Calculated properties

vdW-DF3-opt1 predicts that Nb5Pb3 in Cmmm has an electronic density of states near the Fermi level (within about 0.2 eV) of 0.739 states/eV per atom.

DFT (PBEsol) predicts that Sc$_2$ZrN$_3$ in Immm (under uniaxial strain of -1.5% in the [010] direction, other dimensions fixed) has a lowest q = 0 optical phonon frequency ν$_{opt}$ (minus sign if imaginary) of 222.4 cm⁻¹.

DFT (PBEsol) gives Ba$_2$FeO$_3$ in Immm a spin polarisation near the Fermi level of -62.03 %, a polycrystalline shear modulus in the Voigt-Reuss-Hill approximation of 41.96 GPa, a VRH-averaged elastic modulus E of 109.8 GPa, a maximum local spin moment of 2.341 Bohr magnetons, a ν$_{VRH}$ of 0.308 and a polycrystalline P-wave velocity of 4.870 km s⁻¹.

DFT (r2SCAN) gives HfTi$_2$Cr in Immm a heat of formation of 0.11 eV/atom.

DFT (PBEsol) gives Ag$_2$In$_2$Se$_3$S in Pm an electronic density of states near the Fermi level (within about 0.4 eV) of 0.083 states/eV per atom, a polycrystalline shear modulus in the Voigt-Reuss-Hill approximation of 12.61 GPa, a VRH-averaged elastic modulus E of 35.01 GPa, an ω$_{max}$(Γ) of the simulation cell of 331.9 cm⁻¹, a ΔE$_{mix}$ vs. Pmn21 AgInS$_2$ and Pmn21 AgInSe$_2$ of -2.983 meV atom⁻¹ and a ν$_{VRH}$ of 0.388.

DFT (r2SCAN) predicts that CrZnAl$_2$ in I$\bar{4}$m2 (in the WZnAl$_2$ lattice) has a lowest q = 0 optical phonon frequency ν$_{opt}$ (minus sign if imaginary) of 168.3 cm⁻¹.

vdW-DF-C09 gives Sc$_4$As$_3$Se in Cmmm a computed band gap E$_g$ of 0.00 eV.

hybrid DFT (HSE06) predicts that TaSnSi2CGe3 in Cm has a heat of formation of 0.42 eV/atom.